First-principles data

| Crystal | Case | Method | Remark | Result |
|---|---|---|---|---|
| silicon (100)-(2×1) with a single hydrogen on each dimer atom | etch step H(g) → H (on its neighbour Ge), with the surface's Si-Ge parted (the first reaction of H• near the Si-Ge back bond of (*Ge)2(*SiH)SiH; Ge in place of two of the site's Si neighbours), 1.18 nm² supercell | r2SCAN+rVV10 | - | ZPE correction to the reaction energy (separated reactants → product) 0.18 eV |
| clean Si(001)-(2×1) under +1.5% biaxial strain | reaction Ge (adatom) + Si (top layer) → Ge (top layer) + Si (adatom) (an adatom's exchange into the top layer), 2.44 nm² supercell | r2SCAN+rVV10 | a bare dimer is flat rather than buckled in some state; on this stretched face a flat dimer may be lower | ZPE contribution to the reaction energy ΔE 0.00 eV |